Task: estimate the OFR2 result for As substituting for Sn (site 3 of 4) in NiAuSn6 in C2/m (1 in 24).
Answer: density of states within about 0.4 eV of the Fermi energy 0.481 states/eV per atom

Q: What does DFT-HSE06 give for monoclinic Ir2Sn3(110) in C2/c (film thickness 10.3 Å) (remark: doubtful: it includes the strain energy of another functional's geometry)?
A: The surface energy γ is 1.33 J/m^2.

Task: estimate the SCAN result for neutral Zn on the Sn site (Zn_Sn) in tetragonal BeZnSn2As4 in I-42m (32-atom cell, chemical potentials of the pure elements) (remark: doubtful: it includes the strain energy of another functional's geometry).
Answer: defect formation enthalpy ΔH_f 1.08 eV

Q: What does DFT-HSE06 give for monoclinic MgZrTiO5(100) in C2/m (film thickness 10.0 Å)?
A: The computed VBM–CBM gap is 4.42 eV.

Q: What does rVV10 give for monoclinic Ge8Se2TeS5 in Cm?
A: The cell volume per atom is 24.2 Å^3/atom.

Task: estimate the HLE17 result for monoclinic lithium monophosphide(010) in P21/c (film thickness 4.9 Å).
Answer: conduction band minimum below the vacuum level 4.81 eV

Task: estimate the SG4 result for the (10-10) surface of CaAu2AgZn2 in P-3m1 (7.7 Å film).
Answer: computed VBM–CBM gap 0.00 eV

Task: estimate the rev-vdW-DF2 result for a neutral vacant S site (Va_S) in tetragonal ordered PtS0.5Se0.5 in P-4m2 (32-atom cell, chemical potentials of the pure elements).
Answer: defect formation enthalpy ΔH_f 3.82 eV

Task: estimate the r2SCAN+SOC result for trigonal Rh2Pd(0001) in P-3m1 (film thickness 13.2 Å).
Answer: density of states within about 0.2 eV of the Fermi energy 1.823 states/eV per atom

Task: estimate the HISS result for As on the N site (As_N) (site 8 of 8) in rhombohedral YScN2 in R3m (sublattice concentration 1/24).
Answer: computed width of the largest electronic gap close to E_F 1.151 eV and computed occupied-unoccupied gap 1.151 eV

Q: What does RS-DDH give for Te on the Cl site (Te_Cl) (site 4 of 4) in rhombohedral Li3CuCl4 in R3m (sublattice concentration 1/16)?
A: The computed occupied-unoccupied gap is 0.000 eV, the total spin moment m_s of the cell is 1 μ_B and the largest atomic spin magnetic moment is 0.514 μ_B.

Task: estimate the DFT-r2SCAN result for a neutral Zn vacancy (next to 4 Pd and 4 Zn) in TiPdZn2 in F-43m (32-atom cell, from the pure elements).
Answer: defect formation enthalpy ΔH_f 2.15 eV

Q: What does DFT-r2SCAN give for orthorhombic Sc4PAsBi2 in Imma?
A: The formation energy per atom is -1.18 eV per atom.

Q: What does DFT-r2SCAN give for neutral Pd on the Ag site (Pd_Ag) in tetragonal NbPd9Ag2 in P4/mmm (periodic cell with 24 atoms)?
A: The mean outward relaxation of the nearest neighbours around the defect is -0.014 Å and the max. displacement of host atoms is 0.023 Å.

Task: estimate the DFT-PBEsol result for the (110) surface of Ta3Mo4Cr in P4/mmm (6.7 Å film).
Answer: density of states within about 0.2 eV of the Fermi energy 1.061 states/eV per atom

Q: What does DFT-PBEsol give for triclinic BaSr2CrF8(110) in P-1 (film thickness 3.5 Å)?
A: The total magnetic moment per atom is 0.33 μ_B/atom.

Task: estimate the DFT-r2SCAN result for hexagonal La6PdIn2 in P-62m.
Answer: cell volume per atom 31.9 Å^3/atom

Task: estimate the DFT (LDA) result for orthorhombic Ba6Au3AsP2 in Immm (remark: doubtful: it includes the strain energy of another functional's geometry).
Answer: formation energy per atom -0.90 eV per atom

Task: estimate the DFT-r2SCAN result for the (100) surface of Ir3RhAl4 in I4/mmm (10.6 Å film) (remark: doubtful).
Answer: density of states within about 0.2 eV of the Fermi energy 0.297 states/eV per atom

Q: What does DFT-r2SCAN give for Se substituting for O (site 1 of 2) in CsK2YbP2O8 in P-3m1 (1 in 16)?
A: The average distance from the dopant atom to the nearest neighboring atom is 2.186 Å and the volumetric strain based on volume per atom is 12.36 %.

Task: estimate the LDA (VWN) result for hexagonal HfZr2(10-11) in P6/mmm (film thickness 10.0 Å) (remark: doubtful: it includes the strain energy of another functional's geometry).
Answer: surface energy γ 2.05 J/m^2

Task: estimate the PET-OMAD-S (machine-learned potential) result for orthorhombic TaAsTe in Immm.
Answer: formation energy per atom -0.39 eV per atom

Q: What does PET-MAD-S 1.6 (machine-learned potential) give for AgZn2GaS4 in I-42m?
A: The formation energy per atom is -0.83 eV per atom.

Q: What does BEEF-vdW give for Cr on the vanadium site (Cr_V) (site 2 of 3) in trigonal Ba5V5O14 in P-3m1 (sublattice concentration 1/5)?
A: The substitution energy E_sub is 1.03 eV.

Task: estimate the DFT-r2SCAN result for cubic PtBiSb in P213.
Answer: cell length a 6.637 Å, density ρ 11.95 g/cm³, mean nearest-neighbor separation 2.731 Å and shortest nearest-neighbor distance 2.693 Å

Q: What does DFT-r2SCAN give for In on the Nb site (In_Nb) in A15 Nb3Te (sublattice concentration 1/24)?
A: The substitution energy E_sub is 2.36 eV.

Task: estimate the N12-SX result for a neutral vacant As site (Va_As) (site 2 of 6) in monoclinic In4Al3As6Sb in Cm (periodic cell with 42 atoms) (remark: doubtful).
Answer: total spin moment m_s of the cell 0.500 μ_B and largest atomic spin magnetic moment 0.079 μ_B

Q: What does DFT-PBEsol give for tetragonal Ni7Ge2Si in I4/mmm?
A: The softest optical mode frequency at q = 0 (negative if unstable) is 116.0 cm⁻¹.

Q: What does DFT-r2SCAN give for monoclinic PbGe3STe2Se in Cm?
A: The formation energy per atom is -0.18 eV per atom.

Task: estimate the r2SCAN+D3(BJ) result for a neutral Pt vacancy in 1T-PtSe2 in P-3m1 (27-atom cell) (remark: doubtful: the cell, or its vacuum, may be too small for this result).
Answer: mean outward relaxation of the nearest neighbours around the defect 0.122 Å and max. displacement of host atoms 0.440 Å

Task: estimate the DFT-r2SCAN result for MnFeCo5 in P2/m (remark: doubtful).
Answer: cell volume per atom 11.5 Å^3/atom

Task: estimate the DFT-r2SCAN result for a neutral O interstitial in Ag14InSn in P4/mmm (32-atom cell, from the pure elements).
Answer: defect formation enthalpy ΔH_f -0.34 eV